Computed values

1. t-phase Hf$_{0.5}$Zr$_{0.5}$O$_{2}$ (P42/nmc) with 6.25% Gd (cation-site basis) and 1.56% compensating O vacancies (O-site basis), clamped to the polar phase's (111) plane at -2% biaxial strain, in its own lowest orientation, one quasi-random Hf15Zr15Gd2O63 cell: r2SCAN+rVV10 (remark: the tetragonal cell is distorted, and is tetragonal only on average) mean Born effective charge of Gd 4.02 e, mean Born effective charge of Hf 5.19 e, mean Born effective charge of Zr 5.34 e, mean Born effective charge of O -2.63 e